First-principles data

At the r2SCAN+rVV10 level, B4 Co9 P2 Pd1 in C2/m, no. 12 (well-separated dopants) (remark: doubtful: it includes the strain energy of another functional's geometry) shows a pair binding energy (negative = bound) of -0.235 eV.

At the HSE level, As2 Cd1 Cu5 S6 Se2 in Pm, no. 6 (well-separated dopants) (remark: doubtful: it includes the strain energy of another functional's geometry) shows a pair binding energy (negative = bound) of -0.230 eV.

According to rVV10+U, Zn8CdSe9 in Cm (close pair) (remark: doubtful: it includes the strain energy of another functional's geometry) has a pair binding energy (negative = bound) of 0.087 eV.

At the PET-OMat-S (machine-learned potential) level, Mg12CSe11 in P1 (close pair) shows a pair binding energy (negative = bound) of 0.508 eV.

At the HSE level, Ba4 Cu1 Pt7 in C222_1, no. 20 (middle dopant–dopant configuration) (remark: doubtful: it includes the strain energy of another functional's geometry) shows a pair binding energy (negative = bound) of 0.037 eV.

At the r²SCAN level, Rh6Sn6SbS5 in P1 (close pair) shows a pair binding energy (negative = bound) of -0.278 eV.

According to r²SCAN, C3 Mo1 Si3 Ti8 in Cm, no. 8 (middle dopant–dopant configuration) (remark: doubtful: the reference from which the result counts may be unsound) has a pair binding energy (negative = bound) of -0.026 eV.

At the CHGNet 0.3.0 (machine-learned potential) level, Al2 Mg4 N7 Se1 Ta2 in P1, no. 1 (well-separated dopants) (remark: doubtful) shows a pair binding energy (negative = bound) of -0.054 eV.

According to vdW-DF2, Al16 As5 P10 Si1 in Cc, no. 9 (well-separated dopants) (remark: doubtful: it includes the strain energy of another functional's geometry) has a pair binding energy (negative = bound) of -0.042 eV.

According to r²SCAN, Ca3 Cl1 N7 Ta3 W1 in R3m, no. 160 (well-separated dopants) (remark: doubtful: the cells may differ in a second way, such as a distortion that only some of them made, so their differences needn't come from the stated change) has a pair binding energy (negative = bound) of 0.003 eV.

According to r²SCAN, As1 Cd2 Pb4 Sn2 Te7 in Cm, no. 8 (well-separated dopants) (remark: doubtful: it includes the strain energy of another functional's geometry) has a pair binding energy (negative = bound) of -0.015 eV.

At the HSE level, SrHf14Si9 in Cm (close pair) (remark: doubtful: it includes the strain energy of another functional's geometry) shows a pair binding energy (negative = bound) of -0.468 eV.

According to optPBE-vdW, Au2 Co13 Ni12 in I4/mmm, no. 139 (well-separated dopants) (remark: doubtful: it includes the strain energy of another functional's geometry) has a pair binding energy (negative = bound) of -0.179 eV.

According to r²SCAN, Au1 Ca3 Ga6 Mg3 Pd5 in P31m, no. 157 (middle dopant–dopant configuration) (remark: doubtful) has a pair binding energy (negative = bound) of 0.069 eV.

According to Stillinger-Weber (force field), S2 Se7 Te1 Zn10 in C2, no. 5 (middle dopant–dopant configuration) (remark: doubtful: the cell, or its vacuum, may be too small for this result) has a pair binding energy (negative = bound) of -0.028 eV.

According to EAM (force field), Fe1 Mg4 Pd4 Pt5 in Cc, no. 9 (well-separated dopants) (remark: doubtful: it relaxed to a cell whose proportions differ from the given one's by over 8%) has a pair binding energy (negative = bound) of 0.034 eV.

According to r²SCAN, Mg2Cu4Si2S2SbTe5 in P1 (close pair) (remark: doubtful) has a pair binding energy (negative = bound) of -0.311 eV.

According to PET-OMat-S (machine-learned potential), Al7 Ga1 Pd8 in I4/mmm, no. 139 (two solute atoms near each other) has a pair binding energy (negative = bound) of -0.009 eV.

At the BEEF-vdW level, Ag4 Sc7 Ta1 Zn4 in I4/mmm, no. 139 (two solute atoms near each other) (remark: doubtful: it includes the strain energy of another functional's geometry) shows a pair binding energy (negative = bound) of -0.320 eV.

According to r2SCAN+SOC, Al3 Ir14 Pt1 in Pm, no. 6 (well-separated dopants) (remark: doubtful: it includes the strain energy of another functional's geometry) has a pair binding energy (negative = bound) of 0.098 eV.

According to GGA-PBEsol, Cd4 Mg2 P1 Te7 Zn2 in Cm, no. 8 (well-separated dopants) (remark: doubtful: the reference from which the result counts may be unsound) has a pair binding energy (negative = bound) of 0.013 eV.

At the r²SCAN level, Cu2 Pd6 Sb7 Sn1 Sr4 in Imm2, no. 44 (well-separated dopants) (remark: doubtful: the cells may differ in a second way, such as a distortion that only some of them made, so their differences needn't come from the stated change) shows a pair binding energy (negative = bound) of -0.054 eV.

At the HSE level, Sr2Ga6Al7Si in P1 (far pair) (remark: doubtful: it includes the strain energy of another functional's geometry) shows a pair binding energy (negative = bound) of -0.005 eV.

At the vdW-DF2 level, Cd4 S6 Se1 Zn3 in C2, no. 5 (well-separated dopants) (remark: doubtful: it includes the strain energy of another functional's geometry) shows a pair binding energy (negative = bound) of -0.013 eV.

According to HSE, Ga5 Na1 S9 in P1, no. 1 (middle dopant–dopant configuration) (remark: doubtful: it includes the strain energy of another functional's geometry) has a pair binding energy (negative = bound) of 0.302 eV.

At the r²SCAN level, Fe25Ir2 in R3m (far pair) (remark: doubtful: it includes the strain energy of another functional's geometry) shows a pair binding energy (negative = bound) of 1.171 eV.

According to GGA-PBEsol, SnPt11Al4 in Pm (close pair) (remark: doubtful) has a pair binding energy (negative = bound) of 0.749 eV.

At the r2SCAN+SOC level, Ga7 Li1 Nb10 in P1, no. 1 (middle dopant–dopant configuration) (remark: doubtful: it includes the strain energy of another functional's geometry) shows a pair binding energy (negative = bound) of 0.002 eV.

According to HSE, Hf2 N3 Zn3 Zr16 in P1, no. 1 (middle dopant–dopant configuration) (remark: doubtful: it includes the strain energy of another functional's geometry) has a pair binding energy (negative = bound) of 0.060 eV.

At the mBEEF level, Cl1 Pd3 Pt3 S11 in C2/m, no. 12 (middle dopant–dopant configuration) (remark: doubtful: it includes the strain energy of another functional's geometry) shows a pair binding energy (negative = bound) of 0.497 eV.

At the SevenNet-l3i5 (machine-learned potential) level, Ag13 O24 S2 Sc13 in P-1, no. 2 (well-separated dopants) shows a pair binding energy (negative = bound) of -0.375 eV.

At the r²SCAN level, Ga19 P15 Sb6 Sn2 in Cm, no. 8 (two solute atoms near each other) shows a pair binding energy (negative = bound) of 0.011 eV.